Calculated properties

Ir(EtCp)(cod) adsorbed on Si-terminated IrSi(011) (axes b < a < c), cod: 1,5-cyclooctadiene
functional: rev-vdW-DF2
d(Ir_ads–Si_surf), shortest: 2.83 Å
d_max(C-C) within the adsorbate: 1.53 Å
longest iridium-carbon bond length in the adsorbate: 2.31 Å